Crystal; System; Theory; Remark; Result
bare Ru(0001); "reaction Hf(NMe2)4 → C8H23HfN4* + H* (by C-H scission; Hf(NMe2)4 = tetrakis(dimethylamido)hafnium) at a full inhibitor layer of (dimethylamino)trimethylsilane (bound by SiMe3(NMe2) → SiC5H14N* + ½ H2; 1.9 per nm²), less one molecule per cell,, 1.57 nm² cell"; optB88-vdW//r2SCAN+rVV10; "not checked against measurements; the inhibitors move aside, over an unknown barrier"; reaction energy with the products still adsorbed, referenced to the separated reactants -2.81 eV
surface reaction CCHCHCC_ads → CHCHCC_ads + C_ads at the Al/Rh-terminated (110) surface of RhAl; -; rev-vdW-DF2; not checked against measurements; reaction energy at infinite separation of the adsorbed species 1.30 eV